Calculated properties

LDA gives tetragonal (P42/nmc) ZrO2 with Tb on 18.8% of the cation sites and compensating vacancies on 4.69% of the O sites (stress-free, one quasi-random Zr26Tb6O61 cell) (remark: not checked against measurements; nearer to cubic than to tetragonal) a shortest axis of the pseudocubic unit cell of 5.090 angstrom, a middle pseudocubic lattice parameter of 5.094 angstrom and a longest pseudocubic lattice constant of 5.096 angstrom.
binary-encounter-Bethe (BEB) theory on G0W0 levels//ωB97X-D3(BJ) predicts that gaseous Ti(OH) (name: hydroxotitanium) (remark: not checked against measurements; a ground state's spin is unsure) has a peak electron-impact total ionization cross section (TICS) of 7.40 Å² and an electron ionization (EI) cross-section peak energy of 70 eV.
ωB97X-D3(BJ) predicts that the TiCl4 + CH3SH → Ti(CH3S)Cl3 + HCl protolysis transition state in the gas phase (singlet-state reaction) has a breaking Ti–Cl bond length of 2.67 angstrom, a Mayer bond order (MBO) of the Ti–Cl bond being broken of 0.48, a breaking H–S bond length of 1.74 angstrom, a Mayer bond order (MBO) of the H–S bond being broken of 0.33, an interatomic distance R(Ti-S) of the incipient bond of 2.38 angstrom and a Mayer bond order of the forming Ti-S bond of 0.91.
HSE06 gives the beryllium-manganese pair (Be_i–Mn_Ga) in wurtzite GaN (lowest-energy configuration for each charge state) (remark: not checked against measurements) a P_min (q = +2, E_F at VBM), lowest principal value of the elastic dipole tensor P_ij (P > 0 for expansion) of 6.1 eV, a middle eigenvalue of the elastic dipole tensor, charge state +2, E_F at the valence band maximum (positive for lattice expansion) of 12.7 eV and a largest principal value of the elastic dipole tensor in charge state +2 with the Fermi level at the VBM (positive for lattice expansion) of 13.1 eV.
rev-vdW-DF2 gives the band of the Si-O stretch of OH bonded to Si (one mode per cell) at the reacting site after the step O-H* + GaMe3 → O-GaMe2* + CH4 on SiO2(101) (α-cristobalite, 4.9 single silanols/nm²) (simulation cell of 1.6 nm²) (remark: such values missed their lab check in r2SCAN+rVV10; the product may have lower forms) a band position (harmonic approximation) of 890 cm-1.
G0W0@ωB97X-D3(BJ)//ωB97X-D3(BJ) gives gaseous CrO2Br2 (name: dibromodioxochromium) (remark: not checked against measurements) a negative of the energy of occupied level 13 relative to vacuum, counted from the highest, degenerate levels grouped of 29.7 eV.
r2SCAN gives an O atom (bonded to 1 Ga and 2 Zn; 3.48 Å from the defect) at an O vacancy holding two H (charge 0; as two H on metals; the missing O was bonded to 4 Zn; nearest metals Zn at 1.6 Å, Zn at 1.8 Å, Zn at 2.3 Å, Zn at 2.6 Å and Zn at 3.4 Å) in amorphous Ga-Zn mixed oxide with a molar Ga-to-Zn ratio of 1:2 (remark: not checked against measurements; a learned potential made the glass; with the core hole its sign may differ) an initial-state O 1s binding energy relative to the average for oxygen in the defect-free film of 0.08 eV and an initial-state ΔBE(O 1s) vs. the same atom without the defect of -0.01 eV.
ωB97M-V/SMD//B3LYP-D4 predicts that the intermediate in the aqueous cleavage of the Si-O bond of SiH2(SiH3)-OH (a cluster model of silicon) by OH⁻ (3 further explicit waters, etchant at 1 mol/L, associative path; at this point: adduct) has a Si(central)–O(leaving) Wiberg index of 0.48, an IAO atomic charge at the Si centre of 0.90 e and an IAO charge on the leaving O of -0.93 e.
rev-vdW-DF2 predicts that an ordered monolayer of the amine C18H39N (R-NH2 → RNH2*, R = octadecyl) on bare Rh(111) (4.6 molecules per nm², 2 per cell) (remark: this kind of calculation missed its lab check; such changes were mostly too negative) has a coating-induced work function change of -3.14 eV.
HSE06 on r²SCAN geometries predicts that oxygen on the arsenic sublattice at the As-core 90° Shockley partial dislocation in BAs (F-43m) (Burgers vector 1/6⟨112⟩, line along ⟨110⟩, glide plane (111), core structure: glide set, with the double-period reconstruction, one defect per 13.5 Å of line) (remark: the same calculation in r2SCAN missed its lab check in Si; includes the potential of a charged line, which depends on the cell; an electronic state is unsure) has a binding energy to the dislocation (positive = attractive) at a Fermi level 0.13 eV above the VBM of 2.59 eV and a binding energy to the dislocation (positive = attractive) at a Fermi level 0.89 eV above the VBM of 3.67 eV.
r2SCAN gives the hydrogen-hafnium pair (H_i–Hf_Al) in theta-Al2O3 (C2/m) (charge 0, Cs symmetry, atom: the defect's H, with 2 Al, 1 Hf and 4 O as neighbours) an on-site force constant along the stiffest axis (all other atoms fixed) of 10.4 eV/Å², a self-force constant along the middle principal axis with the rest of the lattice frozen of 7.74 eV/Å², an on-site force constant along the softest direction (all other atoms fixed) of 6.60 eV/Å² and a harmonic zero-point energy difference (H minus D) of 80 meV.
r2SCAN gives antimony hopping between interstitial positions in HfC (Fm-3m) (remark: not checked against measurements) a 3D migration barrier of 4.60 eV, a solution energy at the highest saddle point, relative to bulk Sb of 14.31 eV, an energy of the true interstitial relative to the lowest-energy configuration, in which it occupies a host site of 3.00 eV and an E_m for the direct interstitial mechanism, solute never residing on a host site of 1.60 eV.
optB88-vdW//rev-vdW-DF2 gives SiH2Cl2 adsorbate on the Co/Si-terminated CoSi(100) surface carrying 1.9 C2H5C5H4 per nm² (A = 1.56 nm²) (remark: the same calculation in rev-vdW-DF2 missed its lab check on clean surfaces; it may split as it lands) an adsorption energy (negative values indicate binding) of -1.78 eV.
PBEsol gives the band of the symmetric P-H stretch of PH2 bonded to Si (one mode per cell) at the reacting site after the step PH3(g) → PH2* + H* (at the two atoms of one dimer (bare Si and bare Si)) on clean 2×1-reconstructed Si0.75Ge0.25(001) surface (simulation cell of 2.4 nm²) (remark: not checked against measurements; the product may have lower forms; rough, from few k-points) an infrared intensity per cell, sum of the two in-plane polarizations of 12 km/mol.
r²SCAN+rVV10 gives a top Hf atom (originally bonded to 6 F; already out on the surface, 6.3 Å from its lattice site) on fluorinated monoclinic HfO2(-111), with 18.3 F per nm² (in a rebuilt form of the surface, 1.31 nm² cell) (remark: the surface has many rebuilt forms, and lower ones may exist; the surface is metastable, as it has a lower form) a q_Bader(Hf) of 2.85 e and a d_min(Hf–surface) of 2.19 angstrom.
PBE0-D3(BJ)//ωB97X-D3(BJ) predicts that the gas-phase silylation Cu(acac)2 + SiHCl3 → Cu(SiCl3)(acac) + Hacac (Hacac: acetylacetone (enol), acac: acetylacetonate) (remark: not checked against measurements) has an enthalpy of reaction at 298 K of 90.9 kJ mol⁻¹.
DD-PBE0 on r²SCAN geometries gives an Y atom dissolved interstitially in amorphous Si2N2O (lowest-energy site per supercell, averaged over supercells) (remark: not checked against measurements; a learned potential made the glass; the guest binds to a flaw of the glass in some cells; a charge between them is left out, as it didn't stay on the guest) a (3+/1+) transition level above the valence band of 1.78 eV.
HSE06-D3(BJ)//r²SCAN+rVV10 with a CCSD(T) cluster correction predicts that the etch step (*C)3Si• + SF4(g) → (*C)3SiF + SF3(g) (the dangling bond taking F from SF4) on H-terminated 4H-SiC(0001) (one H per surface Si atom) (in-plane cell area of 0.98 nm²) (remark: this method missed its lab check on barriers; on the hexagonally stacked one of this polytype's two terraces; semilocal DFT tends to lower or remove radicals' barriers) has an activation energy from the adsorbed state of 0.79 eV, a relative TS energy (separated reactants = 0) of 0.61 eV, a reverse activation energy relative to the adsorbed products of 3.50 eV and an overall reaction barrier, taken as the greatest climb from any state to a later one on the energy profile including desorption of 0.79 eV.
HSE06 ΔSCF on r²SCAN+rVV10 geometries gives an F atom (bonded to C, and to Hf of the surface) of intact adsorbed CHF3 on (001) facet of monoclinic-phase HfO2, fluorinated to 7.6 bridging F per nm² (surface concentration Γ = 0.95 nm⁻²) (remark: its lab check passed, but had no case like this; one of several forms of this termination; the surface is metastable, as it has a lower form) a binding energy E_b of the fluorine 1s level with respect to the vacuum level of the surface without adsorbates (calibrated to one measured line) of 693.91 eV.
r²SCAN+rVV10 gives the reaction Si-N + HCl → Si-Cl + H-N of one molecule with one Si-N bond in non-crystalline Si4O5N2 (IS, molecule in place beside a typical 1.71 Å Si–N bond, Si site with 1 O and 3 N, leaving N bonded to 3 Si at 113° and 119° to the bond) (remark: a learned potential made the glass) a separation between the Si under attack and the departing N of 1.72 angstrom, a Si···Cl separation of the attacked centre and the guest molecule's Cl of 3.82 angstrom, a Cl(molecule)–H(transferred) distance of 1.31 angstrom and a N···H distance (leaving atom to transferred atom) of 3.50 angstrom.
HSE06 (relaxed in HSE06) predicts that the Cl-for-O substitution in amorphous In-Zn oxide with 2 In to every 1 Zn (on a fourfold-coordinated O site with In neighbors at 2.05, 2.10, 2.20 and 2.34 Å in the defect-free host) (remark: a learned potential made the glass; not checked against measurements; one site in one model) has a Fermi level, counted upwards from the conduction band minimum, at which the ion takes two electrons and parts into a neutral O vacancy and a distant ion (charge +1) of 0.70 eV.
RPBE//rev-vdW-DF2 predicts that the reaction MoH2Cp2* → MoH2(Cp)* + (Cp)* on Mo(111) (remark: the barrier may be far too high, as the path may not begin at the reactant's lowest pose; it probably has a faster way to split; no saddle, as the path falls straight to the products) has a highest energy on the proposed pathway, relative to the vapour-phase reactant of -1.67 eV.
HISS predicts that zirconium at a substitutional site (ZrC) in C (Fd-3m) (net magnetization 1 μB (q = +1), 0 μB (q = 0)) (remark: such values missed their lab check) has a relaxation energy in charge state +1, from the equilibrium geometry of charge state 0 of 0.30 eV, a Huang–Rhys factor S for relaxation in charge state +1 from the geometry of charge state 0 of 4.9, an effective phonon energy ħΩ in charge state +1, along the +1/0 configuration coordinate of 60 meV, a relaxation energy in charge state 0, from the equilibrium geometry of charge state +1 of 0.30 eV, a Huang–Rhys factor S for relaxation in charge state 0 from the geometry of charge state +1 of 4.7 and an effective phonon energy ħΩ in charge state 0, along the +1/0 configuration coordinate of 64 meV.
ωB97M-V/C-PCM//B3LYP-D4 predicts that Si(SiH3)3-Cl + HF2⁻ (Si-Cl cleavage in water, cluster model of halogen-etched Si) (1 M etchant, 2 more waters treated explicitly, associative channel) (remark: this method missed its lab check) has a ΔG of the reactant complex vs. separated reactants (25 °C) of 18.7 kJ mol⁻¹, a Gibbs free energy of the intermediate (adduct) relative to the separated reactants at 25 °C of -18.6 kJ mol⁻¹ and a Gibbs free energy of the product complex relative to the separated reactants at 25 °C of -25.2 kJ mol⁻¹.